LAK on r2SCAN geometries predicts that a Ga atom (bonded to 4 O; 2.67 Å from the defect) at interstitial H (charge -1; as a hydroxyl; nearest metals Ga at 2.3 Å, Zn at 2.6 Å, Ga at 2.7 Å, Ga at 3.0 Å and In at 3.6 Å) in amorphous InGaZnO4 of low density (5.24 g/cm³) (remark: such values missed their lab check; a learned potential made the glass; metals trap two of the electrons, and in HSE06 such forms are almost never as stable as charge +1) has a ⁷¹Ga NMR quadrupolar coupling parameter C_Q of -25.6 MHz.